## 2-atom Rh cluster adsorbed on Si(111) whose top Si atoms each carry one CH3, lowest form found, unreacted with the surface
r2SCAN+rVV10 results
remark: this method missed its lab check; may include a change of the surface itself; an atom lies within the surface; the lowest form lies wholly beneath the top layer
per-atom dissociation energy of the supported cluster into isolated adatoms: 0.33 eV
detachment energy of one atom to an isolated adatom: 0.66 eV
ΔE per atom relative to bulk metal: 0.76 eV
binding energy per atom relative to free atoms (positive = bound): 5.03 eV